Simulation summary

formula  symmetry  system  method  remark  top optical phonon [cm-1]
CoGeN2  P63/mmc  -  vdW-DF2  without LO-TO splitting  592
chalcopyrite zinc silicon nitride  -  -  PET-OMat-S (machine-learned potential)  without LO-TO splitting  864
Fe7NiN2  I4/mmm  -  GGA-PBEsol  without LO-TO splitting  698
ZrPtO4  I41md  -  SevenNet-l3i5 (machine-learned potential)  without LO-TO splitting  730
Cs2KZrOBr5  I4mm  -  GGA-PBEsol  without LO-TO splitting  826
AuInTe4  C2/m  -3% biaxial strain in the (001) plane  PET-OMat-S (machine-learned potential)  without LO-TO splitting  164
GaAl6Sb7  R3m  -  PET-OMat-S (machine-learned potential)  without LO-TO splitting  319
TiCoIrAl  Pmmm  -  PET-OMat-S (machine-learned potential)  without LO-TO splitting  359
TaNb3Au2  Amm2  on the lattice of TaMo3Au2  r²SCAN  without LO-TO splitting  258
CsCl-type PdIn  -  +2% biaxial strain in the (111) plane  r²SCAN  without LO-TO splitting  153
V6In2N  Fm-3m  -  HSE06  without LO-TO splitting  535
TaSnS3Se  P3m1  -  rVV10  without LO-TO splitting  339
HfTiNbN3  I4mm  -  GGA-PBEsol  without LO-TO splitting  637
Au7Pt  Fm-3m  -  GGA-PBEsol  without LO-TO splitting  162
In2Ga2SSe3  Pm  -1% biaxial strain in the (001) plane  rVV10  without LO-TO splitting  283
CsMgAs  P4/nmm  -  GGA-PBEsol  without LO-TO splitting  283
GaAl2BN4  P3m1  -  PET-OMAD-S (machine-learned potential)  without LO-TO splitting  1090
Cu2Ga2Se3S  C2  at 4 GPa  LDA  without LO-TO splitting  361
Ti4PdPt3Ge4  P-43m  -  PET-MAD-S 1.6 (machine-learned potential)  without LO-TO splitting  284
P2Se  P21/m  +1.5% biaxial strain in the (001) plane  rVV10  without LO-TO splitting  433
HgAl2SeTe3  P1  -  r²SCAN  without LO-TO splitting  349
BeZnGeSiAs4  I-4  -  SevenNet-0 (machine-learned potential)  without LO-TO splitting  441
CaHgO2  P63/mmc  -  r²SCAN  without LO-TO splitting  735
Pb2HfNbO6  R3m  -  r²SCAN  without LO-TO splitting  771